DFT results

Formula; Case; Functional; Remark; Arrhenius activation energy for product desorption into the gas phase at 250 °C [eV]; lg(k_des/s⁻¹) for gaseous product desorption, T = 250 °C
amorphous HfO2 with 6.7 OH per nm²; "reaction C4H11O3Si* + H2O → Si(nBu)(OH)3 + OH* at a full inhibitor layer of butyltrihydroxysilane (bound by Si(nBu)(OH)3 + OH* → SiC4H11O3* + H2O; 4.2 per nm²), 1.19 nm² cell, gas at 10 Pa"; transition-state theory on rev-vdW-DF2//r2SCAN+rVV10; "r2SCAN+rVV10 missed its lab check on layers' densities and losses; one patch of a glass that a learned potential made; the reference surface relaxed to a lower form"; 1.10; 10.5
amorphous SiO2 with 4.1 OH per nm²; "reaction O-H* + Ru(EtCp)2 → O-Ru(EtCp)* + EtCpH (Ru(EtCp)2 = bis(ethylcyclopentadienyl)ruthenium) at a full inhibitor layer of (dimethylamino)dimethyl(octyl)silane (bound by SiMe2(nOct)(NMe2) + H* → SiC10H23* + C2H7N; 2.8 per nm²), less one molecule per cell,, 1.45 nm² cell, gas at 10 Pa"; transition-state theory on optB88-vdW//r2SCAN+rVV10; "not checked against measurements; one patch of a glass that a learned potential made; the reference layer relaxed to a lower form; the separated products may be too high; the slab has a lower form; with estimated vibrations"; 1.04; 10.5